Simulation summary

## LiSnN [P6$_3$mc, No. 186]
vdW-DF-cx results
cell volume per atom: 15 Å³ per atom

## MgBe$_5$P$_4$ [P2$_1$/c, No. 14]
r2SCAN results
magnetization M: 0.0 μB per atom

## GdCu$_4$Al$_8$ [I4/mmm, No. 139]
r2SCAN results
maximum magnetic moment on an individual atom: 7.14 μ_B
spontaneous magnetization: 0.00 T
abs(P(E$_F$)): 0.0 %
ferromagnetic stabilization energy relative to the lowest competing magnetic order: -5 meV per magnetic atom

## Cs$_2$NaVO$_4$ [P2$_1$/m, No. 11]
PBE results
ΔH$_f$: -2.2 eV per atom

## FeS3 [Pnnm]
PBE results
theoretical band gap: 0.0 eV

## MgCoIO$_6$ [P312, No. 149], compare: mixture
LDA results
LDA equilibrium volume: 10.19 Å³ per atom
LDA formation energy: -1.412 eV per atom

## Fe$_3$Br$_2$Cl$_6$ [P1, No. 1]
r2SCAN results
density: 3.20 g cm⁻³
atomization energy per atom: 3.20 eV per atom

## γ-CsSnBr$_3$, gap: HSE06, wavelength: 589, thickness: 500
r2SCAN+rVV10 results
theoretical Kane energy at the minimum direct band gap: 6.09 eV

## Ba$_2$SrY$_4$O$_9$ [R3, No. 146]
r2SCAN results
cell volume per atom: 17 Å³ per atom

## Rb$_2$K$_2$O(O$_2$) [Pmmm, No. 47]
HSE06 results
theoretical band gap: 2.9 eV

## double perovskite Sr$_2$CrReO$_6$ [I4/m, No. 87]
r2SCAN results
magnetization M: 0.1 μB per atom
expt.: saturation moment per atom = 0.086 μB (double perovskite, 4.2 K, at 5 T, 76.7% B-site order)

## MgTi$_2$V$_2$N$_5$ [Pm, No. 6]
r2SCAN results
magnetization M: 0.0 μB per atom

## rhombohedral KTi3Cl6 [#148]
r2SCAN+rVV10 results
remark: the magnetic order is undecided
magnetization M: 0.0 μB per atom

## BeV$_4$O$_8$ [F$\bar{4}$3m, No. 216]
r2SCAN+U results
cell volume per atom: 10 Å³ per atom

## L12 TaCo$_3$
PBE results
compression modulus: 248 GPa

## KPdBr$_3$ [Pnma, No. 62]
r2SCAN results
magnetization M: 0.0 μB per atom